Computed values

Task: estimate the GGA-PBEsol result for a Ca(La) center in La3HfSb5 (P63/mcm) (1 in 12).
Answer: energy of substitution 0.86 eV

Q: What does GGA-PBEsol give for vanadium at the Si position in 2H-silicon carbide (1 in 18)?
A: The energy of substitution is 2.43 eV.